{"formula": "monoclinic ZrO2", "sg": "P21/c", "case": "F on O's site next to Si on Zr's site, charge 0, spin 1/2, on the O site with 4 Zr at a mean 2.21 Å, about C1 symmetry, nucleus: Zr with 7 O at 2.05 to 2.28 Å, 3.43 Å from the atom with the most spin", "xc": "r2SCAN on HSE06 geometries", "remark": "this charge is never the stable one; the isotropic part is numerically unsure by about 3 MHz; the isotropic part lacks core polarization; in a test radical the isotropic part was over 25% off the all-electron value", "isotropic component of the ⁹¹Zr hyperfine tensor [MHz]": -6.94}